Simulation summary

[DFT (r2SCAN)] hexagonal Co₃MnNb₂ [P6₃/mmc]: nearest-neighbour Co–Co distance = 2.38 angstrom, minimum Mn–Co interatomic distance = 2.40 angstrom, minimum Nb–Co interatomic distance = 2.72 angstrom
[DFT (r2SCAN)] tetragonal PtLa₄ [I4/m]: minimum La–Pt interatomic distance = 3.13 angstrom
[DFT (r2SCAN)] hexagonal Ga₃Ru₂La [P6/mmm]: minimum Ru–Ga interatomic distance = 2.58 angstrom, minimum La–Ru interatomic distance = 3.19 angstrom
[DFT (r2SCAN)] orthorhombic Ga₂Fe₃Mn₃ [Pmmm]: nearest-neighbour Fe–Fe distance = 2.58 angstrom, minimum Mn–Fe interatomic distance = 2.58 angstrom, minimum Mn–Ga interatomic distance = 2.58 angstrom